PET-OMat-S (machine-learned potential) predicts that Ti5V3C2N2 in Cm has a formation energy of -0.9 eV atom⁻¹.
PBEsol predicts that Ir3InAl2 intermetallic in P4/mmm, #123 has a formation energy of -0.6 eV atom⁻¹.
r²SCAN+SOC gives lanthanum platinum aluminum silicide (La2PtAl6Si4) in R-3m, #166 (remark: doubtful: it includes the strain energy of another functional's geometry) a formation energy of -0.6 eV atom⁻¹.
HSE06 predicts that Pd6Sb2P in P-62m (remark: doubtful: it includes the strain energy of another functional's geometry) has a formation energy of -0.6 eV atom⁻¹.
PBEsol gives barium lead scandium oxide (BaPb2Sc4O9) in R-3m, #166 a formation energy of -2.9 eV atom⁻¹.
r²SCAN predicts that Sc2Zn2O5 in P-3m1 has a formation energy of -2.7 eV atom⁻¹.
MACE-MPA-0+D3(BJ) (machine-learned potential) predicts that In8P7N in P3m1, #156 has a formation energy of -0.1 eV atom⁻¹.
HSE06 predicts that Nb2Rh5Pt5 intermetallic in C2/m, #12 (remark: doubtful: it includes the strain energy of another functional's geometry) has a formation energy of -0.6 eV atom⁻¹.
PBEsol gives barium strontium manganese oxide (Ba2SrMnO6) in Fm-3m, #225 a formation energy of -2.2 eV atom⁻¹.
r²SCAN gives potassium tantalum niobium oxide (K2TaNbO6) in I4mm, #107 a formation energy of -2.9 eV atom⁻¹.
r²SCAN predicts that Ta3Ir2PdGaIn2 in Amm2 has a formation energy of -0.4 eV atom⁻¹.
LDA predicts that bismuth scandium telluride (BiScTe3) in R3m, #160 has a formation energy of -0.4 eV atom⁻¹.
SevenNet-l3i5 (machine-learned potential) predicts that NbRu2Fe intermetallic in P4/mmm, #123 has a formation energy of -0.1 eV atom⁻¹.
PET-OMAD-S (machine-learned potential) gives TiSn2 intermetallic in Fddd, #70 a formation energy of -0.3 eV atom⁻¹.
SevenNet-0 (machine-learned potential) predicts that Zr3Ni4BiAsSb2 in I222, #23 has a formation energy of -0.6 eV atom⁻¹.
LDA predicts that titanium indium nitride (Ti2In2N) in R-3m, #166 (remark: doubtful: it includes the strain energy of another functional's geometry) has a formation energy of -1.1 eV atom⁻¹.